Simulation summary

1. Nb atom at the [1-210]-axis symmetric tilt grain boundary on the (10-12) plane of hcp Ru, substitutional at a Ru site 3.4 Å from the GB plane, one solute per 0.69 nm²: DFT-r2SCAN (remark: this method missed its lab check) segregation energy from a substitutional site in bulk Ru (negative if bound) -0.16 eV